We ran PBEsol on Cd3ZnSe3Te [Cm] (at 1.5 GPa) and found that its calculated smallest direct gap is 0.446 eV.